{"compound": "ZnAlSbTe", "space_group": "R3m", "system": "(11-20) surface, 6.5 Å film", "method": "r²SCAN", "E_vac − E_VBM [eV]": 5.3}
{"compound": "monoclinic Cd₂HgSe₂Te (010)", "space_group": "Cm", "system": "4.4 Å film", "method": "HISS", "E_vac − E_VBM [eV]": 6.3}
{"compound": "tetragonal MgIn₂Po₄ (101)", "space_group": "I4̄2m", "system": "11.4 Å film", "method": "HSE06", "E_vac − E_VBM [eV]": 5.3}
{"compound": "monoclinic CaTlI₃", "space_group": "P2₁/m", "system": "2D form, 1 layer", "method": "HSE06", "E_vac − E_VBM [eV]": 6.5}